Calculated properties

Formula	Case	Theory	Remark	Result
amorphous In-Ga-O with In:Ga = 1:2	nearest metal to an H on metal at an O vacancy holding two H (charge 0)	HSE06 on r2SCAN geometries	such values missed their lab check; a learned potential made the glass; some sites include a lasting rearrangement of the glass	magnitude of the ⁷¹Ga quadrupole coupling constant C_Q, averaged over 15 sites where the metal is Ga 29.7 MHz; absolute ⁷¹Ga C_Q (lowest of 15 sites where that metal is Ga) 16.5 MHz; maximum absolute ⁷¹Ga quadrupolar coupling constant C_Q among 15 sites where that atom is Ga 44.0 MHz; 1σ spread in the absolute ⁷¹Ga quadrupole coupling constant C_Q across 15 sites where the atom is Ga 8.9 MHz; ⁷¹Ga mean absolute C_Q over 6 sites bonded to 3 O and 1 H 30.9 MHz; ⁷¹Ga mean absolute C_Q over 9 sites bonded to 4 O and 1 H 28.8 MHz
low-cristobalite SiO2(101) carrying 4.9 single (Q³) SiOH groups per 100 Å²	reaction O-H* + BCl3 + NH3 → O-BCl2* + NH3·HCl (first ligand exchange), 1.63 nm² cell	HSE06-D3(BJ)//r2SCAN+rVV10 with a CCSD(T) cluster correction	r2SCAN+rVV10 missed its lab check on barriers; a higher saddle may lie on the way; the saddle covers only a later part of the step; the saddle covers only part of the step	transition-state energy relative to the adsorbed products 0.01 eV
Ru(0001) (clean)	band of the torsion of CH3 bonded to two Ru (one mode per cell) at the reacting site after the step AlMe3 → AlMe2* + Me*, 1.0 nm² cell	r2SCAN+rVV10	such values missed their lab check in r2SCAN+rVV10; the product may have lower forms	ω_harm 333 cm^-1; harmonic wavenumber after deuteration (H → D) 244 cm^-1
(0001) surface of β-Si3N4 terminated by NH2 (6.0 nm⁻²) and NH (6.0 nm⁻²)	etch step (*N)2(*NH)SiCl + H2O(g) → (*N)2(*NH)Si(OH) + HCl(g) (H2O replacing Cl), 1.50 nm² cell	transition-state theory on HSE06-D3(BJ)//r2SCAN+rVV10	r2SCAN+rVV10 missed its lab check on barriers; the saddle may be that of another motion	log10 of the reaction rate per free site in s⁻¹ from the gas phase at 1 Torr and 25 °C -19.7; log10 of the reaction rate per free site in s⁻¹ from the gas phase at 1 Torr and 250 °C -9.7; log10 of the reaction rate per free site in s⁻¹ from the gas phase at 1 Torr and 600 °C -4.2; log₁₀[k(25 °C)/s⁻¹] for reaction from the adsorbed complex -15.9; log₁₀[k(250 °C)/s⁻¹] for reaction from the adsorbed complex -3.4; log₁₀[k(600 °C)/s⁻¹] for reaction from the adsorbed complex 3.2